Simulation summary

PBE0 gives CuAlCr4S8 [F-43m, cubic] (+1.5% equibiaxial strain in (001)) a magnetic moment of 0.86 μB per atom.

DFT-PBEsol predicts that NiMn2Zn [P4/mmm, tetragonal] has a magnetic moment of 1.79 μB per atom.

RPBE predicts that K2MgFeF6 [C2/m, monoclinic] has a magnetic moment of 0.40 μB per atom.

RPBE predicts that SrCaTiMnO6 [Pmmm, orthorhombic] (+0.75% equibiaxial strain in (001)) has a magnetic moment of 0.30 μB per atom.

DFT-r2SCAN gives Sr4Mn6MoO16 [I-43m, cubic] a magnetic moment of 0.89 μB per atom.

DFT-PBEsol predicts that hexagonal iron selenide [P6_3/mmc, hexagonal] has a magnetic moment of 1.26 μB per atom.

DFT-PBEsol predicts that PdCo3 [R-3m, rhombohedral] has a magnetic moment of 1.35 μB per atom.

PBE+U gives PbFe2TiO6 [R3, rhombohedral] (-0.5% equibiaxial strain in (0001)) a magnetic moment of 0.00 μB per atom.

DFT-PBEsol predicts that Mn3Ni3SbP2 [P-6, hexagonal] has a magnetic moment of 0.80 μB per atom.

DFT-PBEsol gives a sheet of NiI2 a magnetic moment of 0.67 μB per atom.

DFT-PBEsol predicts that Fe2CoNi [Pmmm, orthorhombic] ([010] axis strained by +1%, remaining dimensions unchanged) has a magnetic moment of 1.79 μB per atom.

PBE+U predicts that HgFeV3O10 [C2/m, monoclinic] has a magnetic moment of 0.27 μB per atom.

DFT-PBEsol gives TaVSe5 [I4mm, tetragonal] a magnetic moment of 0.02 μB per atom.

DFT-r2SCAN gives KSi3VO9 [P-6c2, hexagonal] a magnetic moment of 0.00 μB per atom.

DFT-PBE predicts that YFe3AlSi [P6_3/mmc, hexagonal] (at the lattice parameters of YRu3AlSi) has a magnetic moment of 0.77 μB per atom.

DFT-r2SCAN gives Co2PdNi2 [R-3m, rhombohedral] (+2% equibiaxial strain in (0001)) a magnetic moment of 1.13 μB per atom.